Computed values

Within r2SCAN+rVV10 shifted to the HSE06 gap, InCrSe3 (Cmc21) is found to have a n∞ of 3.06, an ε_inf of 9.36, a refractive index at a wavelength of 589 nm of 4.02, a Δn(λ → ∞) of 0.292, a Δn at 589 nm of 0.296 and a direct absorption onset at α = 1 μm⁻¹ of 1.66 eV. Within r2SCAN+rVV10 shifted to the HSE06 gap, Cs2Na2PuS4 (C2/m) is found to have a n∞ of 2.14, an ε_inf of 4.58, a refractive index at a wavelength of 589 nm of 2.39, a Δn(λ → ∞) of 0.160, a Δn at 589 nm of 0.339 and a direct absorption onset at α = 1 μm⁻¹ of 1.96 eV. Within r2SCAN shifted to the HSE06 gap + spin-orbit coupling, Tl2U3O8(IO3)4 (P-1) is found to have a n∞ of 1.99, an ε_inf of 3.95, a refractive index at a wavelength of 589 nm of 2.04, a Δn(λ → ∞) of 0.152, a Δn at 589 nm of 0.154 and an Abbe's number of 23. Within r2SCAN+rVV10 shifted to the HSE06 gap, I-AuBr (I41/amd) is found to have a n∞ of 2.36, an ε_inf of 5.58, a refractive index at a wavelength of 589 nm of 2.52, a Δn(λ → ∞) of 0.109, a Δn at 589 nm of 0.158 and a direct absorption onset at α = 1 μm⁻¹ of 2.52 eV. CsTiF5 (Immm) was studied in r2SCAN shifted to the HSE06 gap, where its n∞ equals 1.45, its ε_inf equals 2.10, its refractive index at a wavelength of 589 nm equals 1.46, its Δn(λ → ∞) equals 0.073, its Δn at 589 nm equals 0.078 and its Abbe's number equals 50. Within r2SCAN+U shifted to the HSE06 gap, Er2Mn2O7 (Fd-3m) (remark: 4f levels left out) is found to have a n∞ of 2.41, an ε_inf of 5.82, a refractive index at a wavelength of 589 nm of 2.59, a direct absorption onset at α = 1 μm⁻¹ of 2.75 eV, a calculated optical absorption onset relative to Eg of 0.06 eV and a direct absorption onset at α = 10 μm⁻¹ of 3.27 eV. K2UOS3 (Immm) was studied in r2SCAN shifted to the HSE06 gap + spin-orbit coupling, where its n∞ equals 2.40, its ε_inf equals 5.77, its refractive index at a wavelength of 589 nm equals 2.54, its Δn(λ → ∞) equals 0.485, its Δn at 589 nm equals 0.850 and its direct absorption onset at α = 1 μm⁻¹ equals 1.43 eV. SrIr2P2 (P3221) was studied in r2SCAN shifted to the HSE06 gap, where its n∞ equals 5.31, its ε_inf equals 28.1, its refractive index at a wavelength of 589 nm equals 3.90, its Δn(λ → ∞) equals 0.449, its Δn at 589 nm equals 0.528 and its direct absorption onset at α = 1 μm⁻¹ equals 0.62 eV. Within r2SCAN+rVV10 shifted to the HSE06 gap, LiTlPb2Br6 (R3) is found to have a n∞ of 2.14, an ε_inf of 4.58, a refractive index at a wavelength of 589 nm of 2.25, a Δn(λ → ∞) of 0.016, a Δn at 589 nm of 0.015 and an Abbe's number of 13. Within r2SCAN shifted to the HSE06 gap, ScPO4 (P6422) is found to have a n∞ of 1.54, an ε_inf of 2.36, a refractive index at a wavelength of 589 nm of 1.55, a Δn(λ → ∞) of 0.011, a Δn at 589 nm of 0.012 and an Abbe's number of 49. Within r2SCAN+rVV10 shifted to the HSE06 gap, BaCeCuSe3 (Cmcm) is found to have a n∞ of 2.37, an ε_inf of 5.62, a refractive index at a wavelength of 589 nm of 2.48, a Δn(λ → ∞) of 0.077, a Δn at 589 nm of 0.100 and a direct absorption onset at α = 1 μm⁻¹ of 2.85 eV. Within r2SCAN shifted to the HSE06 gap, FrCuZrS3 (Cmcm) is found to have a n∞ of 2.59, an ε_inf of 6.70, a refractive index at a wavelength of 589 nm of 2.96, a Δn(λ → ∞) of 0.393, a Δn at 589 nm of 0.681 and a direct absorption onset at α = 1 μm⁻¹ of 1.57 eV. Within r2SCAN+rVV10 shifted to the HSE06 gap, Rb2HgNpBr6 (R-3) is found to have a n∞ of 1.97, an ε_inf of 3.89, a refractive index at a wavelength of 589 nm of 1.19, a Δn(λ → ∞) of 0.064, a Δn at 589 nm of 0.675 and a direct absorption onset at α = 1 μm⁻¹ of 1.83 eV. CsTl2MgCl5 (Immm) was studied in r2SCAN+rVV10 shifted to the HSE06 gap, where its n∞ equals 1.84, its ε_inf equals 3.40, its refractive index at a wavelength of 589 nm equals 1.89, its Δn(λ → ∞) equals 0.051, its Δn at 589 nm equals 0.057 and its Abbe's number equals 28. (NH4)3Fe(PO3F)2F2 (P21/m) was studied in r2SCAN+U+rVV10 shifted to the HSE06 gap, where its n∞ equals 1.56, its ε_inf equals 2.44, its refractive index at a wavelength of 589 nm equals 1.58, its Δn(λ → ∞) equals 0.031, its Δn at 589 nm equals 0.037 and its Abbe's number equals 44. Within r2SCAN+rVV10 shifted to the HSE06 gap, C18H17NO (P-1) is found to have a n∞ of 1.80, an ε_inf of 3.23, a refractive index at a wavelength of 589 nm of 1.84, a Δn(λ → ∞) of 0.196, a Δn at 589 nm of 0.224 and an Abbe's number of 22. Within r2SCAN shifted to the HSE06 gap, BeGa2S4 (I-4) is found to have a n∞ of 2.34, an ε_inf of 5.47, a refractive index at a wavelength of 589 nm of 2.43, a Δn(λ → ∞) of 0.006, a Δn at 589 nm of 0.006 and an Abbe's number of 21. Within r2SCAN shifted to the HSE06 gap, Cs3Rb3ZnF8 (R-3m) is found to have a n∞ of 1.45, an ε_inf of 2.10, a refractive index at a wavelength of 589 nm of 1.46, a Δn(λ → ∞) of 0.001, a Δn at 589 nm of 0.001 and an Abbe's number of 84. C10H10Cl2 (P21) was studied in r2SCAN+rVV10 shifted to the HSE06 gap, where its n∞ equals 1.78, its ε_inf equals 3.17, its refractive index at a wavelength of 589 nm equals 1.82, its Δn(λ → ∞) equals 0.075, its Δn at 589 nm equals 0.093 and its Abbe's number equals 28. Li8Sb2Se (Immm) was studied in r2SCAN shifted to the HSE06 gap, where its n∞ equals 2.66, its ε_inf equals 7.09, its refractive index at a wavelength of 589 nm equals 3.08, its Δn(λ → ∞) equals 0.075, its Δn at 589 nm equals 0.314 and its direct absorption onset at α = 1 μm⁻¹ equals 1.95 eV. Ba2SrO3 (Immm) was studied in r2SCAN shifted to the HSE06 gap, where its n∞ equals 1.90, its ε_inf equals 3.60, its refractive index at a wavelength of 589 nm equals 1.94, its Δn(λ → ∞) equals 0.009, its Δn at 589 nm equals 0.010 and its Abbe's number equals 29. LiNi2AtO6 (R3) was studied in r2SCAN+U shifted to the HSE06 gap, where its n∞ equals 2.32, its ε_inf equals 5.38, its refractive index at a wavelength of 589 nm equals 2.72, its Δn(λ → ∞) equals 0.063, its Δn at 589 nm equals 0.078 and its direct absorption onset at α = 1 μm⁻¹ equals 1.91 eV. Within r2SCAN+U+rVV10 shifted to the HSE06 gap, K2NaFeCl6 (Fm-3m) is found to have a n∞ of 1.76, an ε_inf of 3.10, a refractive index at a wavelength of 589 nm of 1.83, an Abbe's number of 13, a direct absorption onset at α = 1 μm⁻¹ of 3.27 eV and a calculated optical absorption onset relative to Eg of 0.22 eV. NaTlP2O7 (P-1) was studied in r2SCAN shifted to the HSE06 gap, where its n∞ equals 1.73, its ε_inf equals 3.00, its refractive index at a wavelength of 589 nm equals 1.76, its Δn(λ → ∞) equals 0.055, its Δn at 589 nm equals 0.064 and its Abbe's number equals 33. CsBiGeCl6 (P312) was studied in r2SCAN+rVV10 shifted to the HSE06 gap, where its n∞ equals 1.88, its ε_inf equals 3.52, its refractive index at a wavelength of 589 nm equals 1.94, its Δn(λ → ∞) equals 0.014, its Δn at 589 nm equals 0.019 and its Abbe's number equals 19. Within r2SCAN shifted to the HSE06 gap, MgSeO3·2H2O (P21/c) is found to have a n∞ of 1.66, an ε_inf of 2.76, a refractive index at a wavelength of 589 nm of 1.68, a Δn(λ → ∞) of 0.069, a Δn at 589 nm of 0.073 and an Abbe's number of 49. BiSc3(BO3)4 (R32) was studied in r2SCAN shifted to the HSE06 gap + spin-orbit coupling, where its n∞ equals 1.93, its ε_inf equals 3.74, its refractive index at a wavelength of 589 nm equals 1.98, its Δn(λ → ∞) equals 0.070, its Δn at 589 nm equals 0.075 and its Abbe's number equals 29. Within r2SCAN+U shifted to the HSE06 gap, LiMnVF6 (P42nm) is found to have a n∞ of 1.51, an ε_inf of 2.28, a refractive index at a wavelength of 589 nm of 1.52, a Δn(λ → ∞) of 0.019, a Δn at 589 nm of 0.019 and an Abbe's number of 63. RaSc2F8 (C2) was studied in r2SCAN shifted to the HSE06 gap, where its n∞ equals 1.50, its ε_inf equals 2.26, its refractive index at a wavelength of 589 nm equals 1.51, its Δn(λ → ∞) equals 0.022, its Δn at 589 nm equals 0.023 and its Abbe's number equals 87. RbCdBr2F (P21/m) was studied in r2SCAN+rVV10 shifted to the HSE06 gap, where its n∞ equals 1.78, its ε_inf equals 3.17, its refractive index at a wavelength of 589 nm equals 1.82, its Δn(λ → ∞) equals 0.077, its Δn at 589 nm equals 0.088 and its Abbe's number equals 30. Within r2SCAN shifted to the HSE06 gap, LiAcRuH6 (P-6m2) is found to have a n∞ of 2.52, an ε_inf of 6.37, a refractive index at a wavelength of 589 nm of 2.63, a Δn(λ → ∞) of 0.245, a Δn at 589 nm of 0.118 and a direct absorption onset at α = 1 μm⁻¹ of 1.44 eV. Within r2SCAN+rVV10 shifted to the HSE06 gap, Rb2TaBr5Cl (I4mm) is found to have a n∞ of 1.92, an ε_inf of 3.68, a refractive index at a wavelength of 589 nm of 1.99, a Δn(λ → ∞) of 0.025, a Δn at 589 nm of 0.018 and a direct absorption onset at α = 1 μm⁻¹ of 1.63 eV.